BaAsF (Cmcm) by optPBE-vdW -> calculated band gap 0.00 eV
In2GaBP4 (Pm), neutral P vacancy (site 4 of 4), 32-atom cell by r2SCAN+D4 (remark: doubtful: the moment doesn't fit the electron count, so bands are partly filled on this k-mesh) -> net μ_spin per cell 0.833 μ_B, largest local spin magnetic moment μ_spin 0.126 μ_B
YNbSi(001) surface (I4/mmm), 15.5 Å thick film by BEEF-vdW -> N(E) within ~0.2 eV of EF 0.866 states/eV per atom
MgMnBi2S4Cl2 (C2/m), (010) surface, 3.8 Å film by r2SCAN+rVV10 (remark: not the ground state) -> largest local spin magnetic moment μ_spin 4.452 μ_B